Task: estimate the DD-PBE0 on HSE06 geometries result for the H–Ga complex (H_i–Ga_Mg) in rock-salt MgO (charge +1, spin 1/2, about C4v symmetry, nucleus: Mg with 6 O at 1.93 to 2.12 Å, 2.97 Å from the atom with the most spin) (remark: this charge is never the stable one; the isotropic part lacks core polarization).
Answer: isotropic HFCC of magnesium-25 -8.58 MHz and axial component b of the ²⁵Mg hyperfine tensor (A∥ = A_iso + 2b) -0.75 MHz